DFT-r2SCAN gives BaFe2In9 (P6/mmm, hexagonal) a volume per atom of 24.5 Å^3/atom.